Computed values

Crystal; System; Functional; Remark; Mean static electronic polarisability [Å^3]
gaseous V(OMe)3; name: trimethoxovanadium; ωB97M-V without VV10//ωB97X-D3(BJ); not checked against measurements; 13.6
gaseous RhCl(CO)3; name: tricarbonylchlororhodium; ωB97M-V without VV10//ωB97X-D3(BJ); not checked against measurements; 13.8
gaseous SiOF(OH); name: fluoro(hydroxo)oxosilicon; ωB97M-V without VV10//ωB97X-D3(BJ); not checked against measurements; 4.53
gaseous Nb(OEt)4; name: tetraethoxoniobium; ωB97M-V without VV10//ωB97X-D3(BJ); not checked against measurements; 24.2
gaseous SbF2Cl; name: chlorodifluoroantimony; ωB97M-V without VV10//ωB97X-D3(BJ); not checked against measurements; 7.73
gaseous MoSCl3; name: trichlorosulfidomolybdenum; ωB97M-V without VV10//ωB97X-D3(BJ); not checked against measurements; 16.1
gaseous PO(OMe)2; name: dimethoxooxophosphorus; ωB97M-V without VV10//ωB97X-D3(BJ); not checked against measurements; 9.19
gaseous BCl3(OMe2); name: trichloro(dimethyl ether)boron; ωB97M-V without VV10//ωB97X-D3(BJ); not checked against measurements; 12.9